DFT results

formula & space group & system & functional & remark & substitution energy [eV] \\
\hline
ordered Hg$_{0.4}$Zn$_{0.6}$S$_{0.6}$Se$_{0.4}$ & R3m & substitutional I impurity at the Se site (I$_{Se}$) (site 1 of 2), sublattice concentration 1/8 & r²SCAN & - & 1.09 \\
rhombohedral Ni$_3$C & - & substitutional N impurity at the C site (N$_{C}$), sublattice concentration 1/8 & r²SCAN+rVV10 & - & -0.23 \\
Mg2B & P-3m1 & C substituting for B, 1 in 18 & rev-vdW-DF2 & doubtful: it includes the strain energy of another functional's geometry & 0.76 \\
Ba2P & Cmce & Sr substituting for Ba, 1 in 16 & PET-OMAD-S (machine-learned potential) & - & -0.01 \\